First-principles data

Crystal  System  Theory  Remark  Result
Al$_{2}$O$_{3}$/Si(001) stack  O atom (bonded to 2 Si at 1.74 to 1.75 Å and 1 Al at 2.05 Å; 3.2 Å from the defect's centre; 0.1 Å into the amorphous Al2O3 from the interface) at an O vacancy (charge +2; 2.8 Å into the amorphous Al2O3 from the interface) in a stack  PBEsol ΔSCF on HSE06 geometries  atoms' shifts narrowly missed their lab check; one small model of the interface; includes a wider rearrangement of the stack  final-state relaxation contribution to the O 1s BE shift vs. the same atom with no defect -0.09 eV
hydroxylated (0001) surface of wurtzite ZnO with 5.6 bridging OH groups per nm²  surface O atom (bonded to Zn, and to Ga of the adsorbate; accepting an H bond from O; 0.6 Å above the adsorbate-free surface's top heavy atom) beside the adsorbed product of the step O-Ga(NMe2)2* + H2O → O-Ga(NMe2)(OH)* + HNMe2 (earlier: Ga(NMe2)3 monomer binds at O-H and loses NMe2 as HNMe2), surface coverage 0.92 nm⁻²  r²SCAN ΔSCF on r²SCAN+rVV10 geometries  its lab check passed, but had no case like this; the slab has an unscreened polarization field; the product may have lower forms  core-hole screening contribution to the O 1s BE shift relative to the substrate signal 0.31 eV
amorphous ZrO2 on amorphous Al2O3  O atom (bonded to 1 Al at 1.75 Å and 1 Zr at 1.94 Å with an angle of 177°; 1.5 Å from the defect's centre; 0.4 Å into the amorphous Al2O3 from the interface) at an O vacancy (charge +2; 0.5 Å into the amorphous Al2O3 from the interface) in a stack  PBEsol ΔSCF on HSE06 geometries  atoms' shifts narrowly missed their lab check; one small model of the interface; includes a wider rearrangement of the stack; includes this model's interface dipole  core-hole relaxation contribution to the O 1s chemical shift vs. the defect-free a-ZrO$_{2}$ interior average 0.32 eV